Simulation summary

- VCrGaC [P-3m1]: HSE06 calculated band gap 0.00 eV